Task: estimate the ωB97X-D3(BJ) result for the gas-phase oxidative addition IrCl(CO)3 + HI → IrHClI(CO)3.
Answer: q(Ir) (Hirshfeld, reactant 1) 0.00 e, bond distance d(I–H) (reactant 2, reacting bond) 1.61 Å, BO_Mayer(I–H) of the reacting bond in reactant 2 0.99 and charge on the iodine centre in the second reactant by Hirshfeld partitioning -0.06 e

Q: What does ωB97X-D3(BJ) give for the gas-phase oxidative addition Ir(C2H4)(acac) + CH3OH → IrH(C2H4)(CH3O)(acac) (acac: acetylacetonate)?
A: The q(Ir) (Hirshfeld, reactant 1) is 0.18 e, the bond distance d(O–H) (reactant 2, reacting bond) is 0.96 Å, the BO_Mayer(O–H) of the reacting bond in reactant 2 is 0.98 and the charge on the oxygen centre in the second reactant by Hirshfeld partitioning is -0.26 e.